Computed values

Crystal	Space group	System	Functional	Remark	Result
tetragonal Ba2Au	I4_1/amd	Zn_Au center, 1 in every 8 substituted	GGA-PBEsol	-	substitutional energy 1.58 eV
monoclinic Sr4ZnCdO6	C2/m	-	GGA-PBEsol	doubtful	hole conductivity effective mass (directional harmonic mean) 1.572 m_e
trigonal In4GaAlSb6	P3m1	V_Sb^{0} center (site 4 of 6), periodic cell with 36 atoms	r²SCAN	-	mean outward displacement of first-shell atoms from the defect site -0.712 angstrom; largest displacement of a host atom 2.829 angstrom
PtSe2Br2	-	V_Se^{0} center in a sheet, periodic cell with 20 atoms	r²SCAN	doubtful	EA 6.15 eV